Simulation summary

| formula | space group | system | experimental value | method | result |
|---|---|---|---|---|---|
| tetragonal WAu2S4 | #121 | - | - | rev-vdW-DF2 | elastic modulus C13 14.10 GPa; elastic modulus C33 25.61 GPa; elastic modulus C44 13.30 GPa; ν_H 0.241 |
| tetragonal Co2Rh5Mn | #139 | - | - | DFT (PBEsol) | elastic modulus C13 178.4 GPa; elastic modulus C33 356.6 GPa; elastic modulus C44 189.3 GPa; max. atomic spin moment m_s 2.597 μ_B; ν_H 0.253; longitudinal sound velocity v_l (polycrystalline) 6.186 km s⁻¹ |
| body-centered tetragonal Sn | #139 | - | Sn (I41/amd): transverse speed of sound 1.67 km/s (298 K); Sn (beta (white tin), I41/amd): Poisson's ratio 0.33; Sn (phase not stated): longitudinal speed of sound 3.32 km/s (bulk (plate) velocity) | r2SCAN meta-GGA | elastic modulus C13 49.61 GPa; elastic modulus C33 47.44 GPa; elastic modulus C44 18.38 GPa; ν_H 0.442; longitudinal sound velocity v_l (polycrystalline) 2.799 km s⁻¹; aggregate shear-wave velocity V_S 0.902 km s⁻¹ |
| hexagonal NiPtBa2Sb2 | #187 | - | - | r2SCAN meta-GGA | elastic modulus C13 31.03 GPa; elastic modulus C33 79.11 GPa; elastic modulus C44 25.41 GPa; max. atomic spin moment m_s 0.412 μ_B; ν_H 0.310; longitudinal sound velocity v_l (polycrystalline) 3.567 km s⁻¹ |
| Hg2Mg5S7 | I-4m2 | - | - | r2SCAN meta-GGA | elastic modulus C13 52.78 GPa; elastic modulus C33 70.74 GPa; elastic modulus C44 28.22 GPa; ν_H 0.357; longitudinal sound velocity v_l (polycrystalline) 4.745 km s⁻¹; aggregate shear-wave velocity V_S 2.239 km s⁻¹ |
| YFe2NiGa4 | R-3m | - | - | r2SCAN meta-GGA | elastic modulus C13 62.39 GPa; elastic modulus C33 136.1 GPa; elastic modulus C44 45.12 GPa; max. atomic spin moment m_s 2.599 μ_B; ν_H 0.324; longitudinal sound velocity v_l (polycrystalline) 4.739 km s⁻¹ |
| tetragonal Pb5S4Se | #87 | - | - | r2SCAN meta-GGA | elastic modulus C13 16.69 GPa; elastic modulus C33 136.6 GPa; elastic modulus C44 19.33 GPa; ν_H 0.267; longitudinal sound velocity v_l (polycrystalline) 3.594 km s⁻¹; aggregate shear-wave velocity V_S 2.026 km s⁻¹ |
| trigonal Mg2SiS4 | #164 | - | - | r2SCAN meta-GGA | elastic modulus C13 31.64 GPa; elastic modulus C33 155.5 GPa; elastic modulus C44 31.38 GPa; ν_H 0.280; longitudinal sound velocity v_l (polycrystalline) 6.350 km s⁻¹; aggregate shear-wave velocity V_S 3.509 km s⁻¹ |
| tetragonal Au2Cs3I | #123 | - | - | DFT (PBEsol) | elastic modulus C13 9.20 GPa; elastic modulus C33 21.64 GPa; elastic modulus C44 8.89 GPa; ν_H 0.252; longitudinal sound velocity v_l (polycrystalline) 1.968 km s⁻¹; aggregate shear-wave velocity V_S 1.133 km s⁻¹ |
| MnGaAl | P42/mmc | - | - | BEEF-vdW | elastic modulus C13 46.98 GPa; elastic modulus C33 281.6 GPa; elastic modulus C44 69.74 GPa; max. atomic spin moment m_s 1.710 μ_B; ν_H 0.222; longitudinal sound velocity v_l (polycrystalline) 6.009 km s⁻¹ |
| tetragonal Ni4PtPd2Mn | #123 | - | - | HSE06 hybrid DFT | elastic modulus C13 108.2 GPa; elastic modulus C33 193.0 GPa; elastic modulus C44 94.75 GPa; max. atomic spin moment m_s 4.306 μ_B; ν_H 0.295; longitudinal sound velocity v_l (polycrystalline) 4.630 km s⁻¹ |
| hexagonal HfSSe | #186 | - | - | rev-vdW-DF2 | elastic modulus C13 8.77 GPa; elastic modulus C33 37.52 GPa; elastic modulus C44 7.58 GPa; ν_H 0.243 |
| rhombohedral HfAlScMgO6 | #146 | - | - | DFT (PBEsol) | elastic modulus C13 110.4 GPa; elastic modulus C33 270.8 GPa; elastic modulus C44 86.40 GPa; ν_H 0.290; longitudinal sound velocity v_l (polycrystalline) 7.297 km s⁻¹; aggregate shear-wave velocity V_S 3.970 km s⁻¹ |
| tetragonal SnGeSi4N8 | #82 | - | - | r2SCAN meta-GGA | elastic modulus C13 187.2 GPa; elastic modulus C33 299.6 GPa; elastic modulus C44 173.4 GPa; ν_H 0.276; calculated Vickers hardness (empirical relation) 18.70 GPa; longitudinal sound velocity v_l (polycrystalline) 9.307 km s⁻¹ |
| rhombohedral COTe | #160 | - | - | r²SCAN+D3(BJ) | elastic modulus C13 1.51 GPa; elastic modulus C33 31.25 GPa; elastic modulus C44 3.01 GPa; ν_H 0.236 |
| tetragonal Ga2In3N5 | #119 | - | - | r2SCAN meta-GGA | elastic modulus C13 131.4 GPa; elastic modulus C33 219.2 GPa; elastic modulus C44 99.38 GPa; ν_H 0.304; calculated Vickers hardness (empirical relation) 10.83 GPa; longitudinal sound velocity v_l (polycrystalline) 6.188 km s⁻¹ |
| trigonal Pt3VS3Se5 | #156 | - | - | rVV10 | elastic modulus C13 30.76 GPa; elastic modulus C33 39.19 GPa; elastic modulus C44 21.25 GPa; max. atomic spin moment m_s 1.363 μ_B; ν_H 0.277 |
| Al2AgAuO4 | P-6m2 | - | - | DFT (PBEsol) | elastic modulus C13 90.11 GPa; elastic modulus C33 502.7 GPa; elastic modulus C44 25.22 GPa; ν_H 0.333 |
| tetragonal RbCsH2 | #123 | - | - | PBEsol+D3(BJ) | elastic modulus C13 -1.17 GPa; elastic modulus C33 54.55 GPa; elastic modulus C44 7.65 GPa; ν_H 0.191; longitudinal sound velocity v_l (polycrystalline) 2.993 km s⁻¹; aggregate shear-wave velocity V_S 1.849 km s⁻¹ |
| tetragonal Pt4Fe3Si | #139 | - | - | r2SCAN meta-GGA | elastic modulus C13 159.2 GPa; elastic modulus C33 321.4 GPa; elastic modulus C44 65.28 GPa; max. atomic spin moment m_s 3.281 μ_B; ν_H 0.357; longitudinal sound velocity v_l (polycrystalline) 4.600 km s⁻¹ |
| BeCdGeO4 | I-4 | - | - | DFT (PBEsol) | elastic modulus C13 79.09 GPa; elastic modulus C33 102.0 GPa; elastic modulus C44 54.12 GPa; ν_H 0.307; longitudinal sound velocity v_l (polycrystalline) 5.660 km s⁻¹; aggregate shear-wave velocity V_S 2.987 km s⁻¹ |
| K2ScH5 | P4/mmm | - | - | r2SCAN meta-GGA | elastic modulus C13 5.25 GPa; elastic modulus C33 62.45 GPa; elastic modulus C44 7.00 GPa; ν_H 0.250; longitudinal sound velocity v_l (polycrystalline) 4.533 km s⁻¹; aggregate shear-wave velocity V_S 2.619 km s⁻¹ |
| tetragonal NbTiSb | #107 | - | - | HSE06 hybrid DFT | elastic modulus C13 91.79 GPa; elastic modulus C33 340.2 GPa; elastic modulus C44 85.91 GPa; ν_H 0.258; longitudinal sound velocity v_l (polycrystalline) 5.886 km s⁻¹; aggregate shear-wave velocity V_S 3.363 km s⁻¹ |
| hexagonal AlCr3N2 | #194 | fixed Ti3AlN2 cell | - | DFT (PBEsol) | elastic modulus C13 33.50 GPa; elastic modulus C33 181.2 GPa; elastic modulus C44 43.39 GPa; max. atomic spin moment m_s 2.108 μ_B; ν_H 0.144; longitudinal sound velocity v_l (polycrystalline) 5.016 km s⁻¹ |
| tetragonal ZnCoTa2 | #123 | - | - | DFT (PBEsol) | elastic modulus C13 151.5 GPa; elastic modulus C33 262.6 GPa; elastic modulus C44 119.7 GPa; ν_H 0.320; longitudinal sound velocity v_l (polycrystalline) 4.675 km s⁻¹; aggregate shear-wave velocity V_S 2.405 km s⁻¹ |
| trigonal Zn2Cd2S3Se | #156 | - | - | DFT (PBEsol) | elastic modulus C13 44.61 GPa; elastic modulus C33 119.7 GPa; elastic modulus C44 18.75 GPa; ν_H 0.346; longitudinal sound velocity v_l (polycrystalline) 4.425 km s⁻¹; aggregate shear-wave velocity V_S 2.148 km s⁻¹ |
| rhombohedral YbLiS2 | #166 | - | - | BEEF-vdW | elastic modulus C13 23.50 GPa; elastic modulus C33 87.05 GPa; elastic modulus C44 22.64 GPa; ν_H 0.247; longitudinal sound velocity v_l (polycrystalline) 4.348 km s⁻¹; aggregate shear-wave velocity V_S 2.522 km s⁻¹ |
| trigonal SnFr2H6 | #164 | - | - | r2SCAN meta-GGA | elastic modulus C13 8.49 GPa; elastic modulus C33 19.05 GPa; elastic modulus C44 10.12 GPa; ν_H 0.242; longitudinal sound velocity v_l (polycrystalline) 2.296 km s⁻¹; aggregate shear-wave velocity V_S 1.340 km s⁻¹ |
| Al5PSb4 | I-4 | - | - | DFT (PBEsol) | elastic modulus C13 44.76 GPa; elastic modulus C33 88.22 GPa; elastic modulus C44 40.19 GPa; ν_H 0.275; calculated Vickers hardness (empirical relation) 4.736 GPa; longitudinal sound velocity v_l (polycrystalline) 5.039 km s⁻¹ |
| HgAt2 | I-42d | - | - | r2SCAN meta-GGA | elastic modulus C13 7.92 GPa; elastic modulus C33 13.55 GPa; elastic modulus C44 7.56 GPa; ν_H 0.277; longitudinal sound velocity v_l (polycrystalline) 1.397 km s⁻¹; aggregate shear-wave velocity V_S 0.775 km s⁻¹ |
| trigonal Au2Se | #164 | - | - | optPBE-vdW | elastic modulus C13 88.90 GPa; elastic modulus C33 108.4 GPa; elastic modulus C44 41.66 GPa; ν_H 0.399; longitudinal sound velocity v_l (polycrystalline) 3.053 km s⁻¹; aggregate shear-wave velocity V_S 1.252 km s⁻¹ |
| tetragonal CdSrCs2Sb2 | #115 | - | - | DFT (PBEsol) | elastic modulus C13 11.71 GPa; elastic modulus C33 27.60 GPa; elastic modulus C44 6.17 GPa; ν_H 0.285; longitudinal sound velocity v_l (polycrystalline) 2.527 km s⁻¹; aggregate shear-wave velocity V_S 1.386 km s⁻¹ |